{"compound": "Pt(111)/m-HfO₂(010)/Pt(111) MIM stack", "system": "Hf atom (bonded to 7 O at 2.08 to 2.22 Å; 1.9 Å from the defect's centre; 5.1 Å into the monoclinic HfO2(010) from the electrode's outer plane) at an O vacancy (4.1 Å into the monoclinic HfO2(010) from the electrode's outer plane) in a stack", "method": "PBEsol ΔSCF on r2SCAN geometries", "remark": "atoms' shifts narrowly missed their lab check; one small model of the interface; atoms move off their sites; the defect has rebonded away from its first site; the oxide's binding energies are probably too high", "Hf 4f chemical shift with respect to HfF₄ vapour (solid's binding energy from the Fermi level, vapour's from the vacuum level) [eV]": -8.53}